Task: estimate the SG4 result for PbZn4S2Se3 [R3m, #160].
Answer: formation energy from the elements -0.54 eV atom⁻¹

Q: What does PET-MAD-S 1.6 (machine-learned potential) give for AgCu4Sn [F-43m]?
A: The formation energy from the elements is 0.04 eV atom⁻¹.

Q: What does DFT (PBEsol) give for LaAg2Pt3 [Cmmm]?
A: The formation energy from the elements is -0.51 eV atom⁻¹.

Q: What does HSE06 hybrid DFT give for Hf3PdAg2 [P4/mmm] (remark: doubtful: it includes the strain energy of another functional's geometry)?
A: The formation energy from the elements is -0.11 eV atom⁻¹.

Q: What does HSE06 hybrid DFT give for Sr6Mg3Zn2Cu [Cmmm, #65]?
A: The formation energy from the elements is -0.05 eV atom⁻¹.

Task: estimate the DFT-LDA result for Cd2Mg3ZnS6 [P1, #1] (remark: doubtful: it includes the strain energy of another functional's geometry).
Answer: formation energy from the elements -1.12 eV atom⁻¹

Task: estimate the DFT (PBEsol) result for AlB2-type titanium diboride [P6/mmm, #191].
Answer: formation energy from the elements -1.13 eV atom⁻¹
When TiB2 (P6/mmm) is measured, the formation enthalpy is -323.84 kJ/mol (AlB2 type, 298 K).

Q: What does r2SCAN+D3(BJ) give for Ta3Si2 [P4/mbm, #127]?
A: The formation energy from the elements is -0.64 eV atom⁻¹.

Task: estimate the r2SCAN meta-GGA result for La2S2Te [Immm].
Answer: formation energy from the elements -2.29 eV atom⁻¹

Task: estimate the MS2 result for K2HgTe [Fm-3m] (remark: doubtful: it includes the strain energy of another functional's geometry).
Answer: formation energy from the elements -0.74 eV atom⁻¹

Q: What does HSE06 hybrid DFT give for NaLi2V3O6 [Cm]?
A: The formation energy from the elements is -2.37 eV atom⁻¹.

Q: What does optB86b-vdW give for TaCoPtZn [I-4m2, #119]?
A: The formation energy from the elements is -0.41 eV atom⁻¹.

Q: What does WC give for Mg3Hf2TiZr3Pd3 [Cmm2, #35] (remark: doubtful: it includes the strain energy of another functional's geometry)?
A: The formation energy from the elements is -0.39 eV atom⁻¹.

Task: estimate the BLYP result for Ti2Nb4C3 [P-3m1, #164] (remark: doubtful: it includes the strain energy of another functional's geometry).
Answer: formation energy from the elements -0.58 eV atom⁻¹

Q: What does DFT (PBEsol) give for Zr5Al [Cmmm]?
A: The formation energy from the elements is -0.19 eV atom⁻¹.

Q: What does DFT (PBEsol) give for LaIn2BiTe4 [P2/m]?
A: The formation energy from the elements is -0.59 eV atom⁻¹.

Task: estimate the rev-vdW-DF2 result for Ti2RuAl5 [Cmmm].
Answer: formation energy from the elements -0.46 eV atom⁻¹

Q: What does r2SCAN meta-GGA give for SrAg2Se2 [R-3m, #166]?
A: The formation energy from the elements is -0.96 eV atom⁻¹.

Q: What does MS1 give for Ag2RhCu [P4mm, #99]?
A: The formation energy from the elements is 0.16 eV atom⁻¹.

Task: estimate the r2SCAN+D3(BJ) result for MgCu2SiS2Te2 [C2, #5] (remark: doubtful: it includes the strain energy of another functional's geometry).
Answer: formation energy from the elements -0.57 eV atom⁻¹

Q: What does r2SCAN+D3(BJ) give for K3RbBeP2 [R3m, #160]?
A: The formation energy from the elements is -0.51 eV atom⁻¹.

Task: estimate the MS2 result for CaMoS4 [I41/a, #88] (remark: doubtful: it includes the strain energy of another functional's geometry).
Answer: formation energy from the elements -0.88 eV atom⁻¹

Q: What does DFT (PBEsol) give for Ti4WCo3 [P4/mmm, #123]?
A: The formation energy from the elements is -0.31 eV atom⁻¹.

Task: estimate the r2SCAN+SOC result for Mg3Cd2HgSe6 [P3m1].
Answer: formation energy from the elements -1.03 eV atom⁻¹

Task: estimate the PBEsol+D3(BJ) result for LaAgZnIn [F-43m] (remark: doubtful: it includes the strain energy of another functional's geometry).
Answer: formation energy from the elements -0.35 eV atom⁻¹

Q: What does SevenNet-l3i5 (machine-learned potential) give for sodium bismuth fluoride (NaBiF4) [I41/amd, #141]?
A: The formation energy from the elements is -2.64 eV atom⁻¹.

Task: estimate the vdW-DF3-opt2 result for ordered Cd0.4Zn0.6S0.6Se0.4 [R3m, #160].
Answer: formation energy from the elements -0.69 eV atom⁻¹

Task: estimate the optB88-vdW result for In2Al4As3PSb2 [C2, #5] (remark: doubtful: it includes the strain energy of another functional's geometry).
Answer: formation energy from the elements -0.35 eV atom⁻¹

Task: estimate the DFT-LDA result for KTaN2 [I-42d, #122] (remark: doubtful: it includes the strain energy of another functional's geometry).
Answer: formation energy from the elements -1.14 eV atom⁻¹

Task: estimate the r2SCAN meta-GGA result for Ta3Mo5 [Amm2, #38].
Answer: formation energy from the elements -0.13 eV atom⁻¹

Task: estimate the HSE06 hybrid DFT result for Sr2MnSO6 [Fm-3m] (remark: not the ground state).
Answer: formation energy from the elements -2.01 eV atom⁻¹

Task: estimate the r2SCAN+rVV10 result for Cs2NaLiZn2O4 [Cm].
Answer: formation energy from the elements -1.58 eV atom⁻¹